{"compound": "P", "space_group": "Im-3m", "method": "HSE12s", "remark": "doubtful: it includes the strain energy of another functional's geometry", "energy relative to the R-3m structure [meV/atom]": 840.9}
{"compound": "Hf4Mo", "space_group": "C2/m, no. 12", "method": "vdW-DF-cx", "remark": "doubtful: it includes the strain energy of another functional's geometry", "energy relative to the R-3m structure [meV/atom]": 16.12}
{"compound": "SrIn", "space_group": "P63/mmc, no. 194", "method": "r2SCAN+D3(BJ)-ATM", "energy relative to the R-3m structure [meV/atom]": 61.39}
{"compound": "MgIn2Se4", "space_group": "P-42m, no. 111", "method": "DFT-LDA", "remark": "doubtful: it includes the strain energy of another functional's geometry", "energy relative to the R-3m structure [meV/atom]": 17.18}
{"compound": "PbMoF6", "space_group": "P312, no. 149", "method": "PBEsol+SOC", "remark": "doubtful: it includes the strain energy of another functional's geometry", "energy relative to the R-3m structure [meV/atom]": -20.99}
{"compound": "SrAg3", "space_group": "Pnma, no. 62", "method": "MACE-MPA-0 (machine-learned potential)", "energy relative to the R-3m structure [meV/atom]": -23.27}
{"compound": "Na2O", "space_group": "P63/mmc, no. 194", "method": "GGA-PBEsol", "energy relative to the R-3m structure [meV/atom]": 68.49}
{"compound": "PdSe", "space_group": "P63/mmc", "method": "PET-OMat-S (machine-learned potential)", "remark": "doubtful: it includes the strain energy of another functional's geometry", "energy relative to the R-3m structure [meV/atom]": -50.73}
{"compound": "Hf", "space_group": "Fm-3m", "method": "LAK", "remark": "doubtful: it includes the strain energy of another functional's geometry", "energy relative to the R-3m structure [meV/atom]": 63.52}
{"compound": "Au2Ag3", "space_group": "P2/m, no. 10", "method": "r²SCAN", "energy relative to the R-3m structure [meV/atom]": -10.21}
{"compound": "MnTe2", "space_group": "P-3m1, no. 164", "method": "r²SCAN", "remark": "doubtful: it includes the strain energy of another functional's geometry", "energy relative to the R-3m structure [meV/atom]": -4.17}
{"compound": "MgCdCl2", "space_group": "P63/mmc, no. 194", "method": "optB86b-vdW", "energy relative to the R-3m structure [meV/atom]": 0.03}